Calculated properties

formula	symmetry	case	functional	remark	result	experiment
FeCu$_{8}$	No. 139	(001)-oriented surface, d$_{slab}$ = 7.1 Å	HSE06	not the ground state	electronic density of states near the Fermi level (within about 0.2 eV) 0.325 states/eV per atom; spin polarization near the Fermi level -18.99 %; largest single-site spin moment (m$_{max}$) 3.567 μB	-
natrochalcite-type NaH$_{3}$Co$_{2}$Mo$_{2}$O$_{10}$	-	N substitutional on O (next to 1 Mo), substituted fraction x = 1/20	GGA-PBEsol	-	net spin magnetisation per cell 13 μB; largest single-site spin moment (m$_{max}$) 2.607 μB	-
RuPtO$_{4}$	No. 14	-	GGA-PBEsol	-	Debye temperature derived from elastic moduli 466.7 K	-
Ti$_{4}$AgZn	-	(110) surface slab, t ≈ 8 Å, outermost Ag atoms replaced with Cu	HSEsol	-	magnetization M 0.46 μB/atom	-
PbSn$_{4}$Se$_{5}$	No. 12	neutral H interstitial, 30-atom supercell, referenced to the pure elements	GGA-PBEsol	-	defect formation energy 1.17 eV	-
Bi$_{6}$TeO$_{12}$	No. 148	Zr substitutional on Bi, substituted fraction x = 1/12	HSE06	-	length of lattice vector a 10.42 angstrom; lattice parameter c 9.352 angstrom; average distance from the dopant site to its 7 nearest neighbors 2.360 angstrom; per-atom volume change ΔV/V$_{0}$ -1.008 %	-
TiSi2-type RuAl$_{2}$	-	Co substitutional on Al, substituted fraction x = 1/16	GGA-PBEsol	-	net spin magnetisation per cell 2 μB; largest single-site spin moment (m$_{max}$) 1.347 μB	-
Pd4Cd4Ag	Imm2	-	r²SCAN	-	theoretical density 10.55 g/cc; average nearest-neighbor distance 2.832 angstrom; length of lattice vector a 4.010 angstrom; unit cell dimension b 8.845 angstrom; lattice parameter c 8.726 angstrom; average nearest-neighbor distance around Ag (CN = 12) 2.913 angstrom	-
Au4Cu2Zn3	C2/m	-	r²SCAN	-	cell volume per atom 15.0 Å³ per atom	-
Sr$_{2}$Rh$_{5}$Sb$_{4}$	No. 69	Bi substitutional on Sb, substituted fraction x = 1/12	HSE03	-	electronic density of states near the Fermi level (within about 0.4 eV) 0.443 states/eV per atom	-
Cu5Zn2Al	-	(100) film, about 7 Å thick ({110} on the underlying tetragonal axes)	GAM	doubtful	electronic density of states near the Fermi level (within about 0.2 eV) 0.387 states/eV per atom	-
InSb	P42/mnm	(100) surface, 11.9 Å film	r²SCAN	-	E$_{vac}$ − E$_{CBM}$ 4.16 eV	InSb (cubic, F-43m): electron affinity = 4.59 eV
monoclinic LaAlGeO5	#15	neutral v_La, periodic cell with 32 atoms	LDA	-	net spin magnetisation per cell 1.021 μB; largest single-site spin moment (m$_{max}$) 0.581 μB	-
ZrTa$_{5}$Al$_{2}$C$_{4}$	No. 164	Nb substitutional on Ta (site 3 of 3), substituted fraction x = 1/20	GGA-PBEsol	-	electronic density of states near the Fermi level (within about 0.4 eV) 0.262 states/eV per atom	-
Zr$_{4}$GaSnC$_{2}$	No. 187	neutral Zr antisite on the Ga site, supercell of 32 atoms	r²SCAN	doubtful: the result may have an error that comes from the set-up or the analysis	mean outward NN displacement Δr around the defect 0.027 angstrom	-
MgYAl$_{4}$	No. 71	(100)-oriented surface, d$_{slab}$ = 4.5 Å	GGA-PBEsol	-	surface energy 1.19 J m-2	-
FeNi$_{2}$	No. 164	Mn substitutional on Ni, substituted fraction x = 1/18	GGA-PBEsol	-	length of lattice vector a 2.470 angstrom; lattice parameter c 6.090 angstrom; average distance from the dopant site to its 12 nearest neighbors 2.491 angstrom; per-atom volume change ΔV/V$_{0}$ 0.838 %	-
MnAsS$_{4}$	-	2D sheet	LDA	-	vacuum work function 5.67 eV	-
Ti$_{2}$CoAu	No. 11	-	r²SCAN	-	length of lattice vector a 5.376 angstrom; unit cell dimension b 4.223 angstrom; lattice parameter c 6.027 angstrom; theoretical density 9.626 g/cc; average nearest-neighbor distance 2.443 angstrom; average nearest-neighbor distance around Ti (CN = 6) 2.643 angstrom	-
CaMg2Ir	Cmcm	(001) surface, 12.0 Å film	MACE-MPA-0 (machine-learned potential)	-	surface energy 0.78 J m-2	-
BaSr$_{3}$Zr$_{4}$O$_{12}$	No. 6	neutral vacant Sr site (site 1 of 3), supercell of 40 atoms	HISS	-	calculated width of the largest electronic gap close to E$_{F}$ 4.705 eV; calculated ε(lowest unoccupied) − ε(highest occupied) 0.712 eV; net spin magnetisation per cell 2 μB; largest single-site spin moment (m$_{max}$) 0.650 μB	-
GaAl$_{2}$C	No. 194	(10$\bar{1}$0)-oriented surface, d$_{slab}$ = 10.6 Å	GGA-PBEsol	-	surface energy 1.53 J m-2	-
NbMoSi	Pnma	-	WC	doubtful: it includes the strain energy of another functional's geometry	ΔE$_{f}$ -0.52 eV per atom	-
KIrF$_{6}$ (potassium hexafluoroiridate(V))	No. 166	(11$\bar{2}$0)-oriented surface, d$_{slab}$ = 3.8 Å	r²SCAN+rVV10	-	surface energy 0.19 J m-2	-